DFT results

With r2SCAN meta-GGA, we obtain for LaAlGe (P-6m2) a R(450 nm) of 41 %, a R(550 nm) of 42 %, a R(633 nm) of 50 % and a R(650 nm) of 52 %.
Calculations on Mg2PdZn5 (I4/mmm) with r2SCAN meta-GGA yield a R(450 nm) of 76 %, a R(550 nm) of 80 %, a R(633 nm) of 81 % and a R(650 nm) of 81 %.